DFT results

tetragonal La₄HfN₅ (space group I4) / DFT-r2SCAN / D(E_F): 0.21 per eV per atom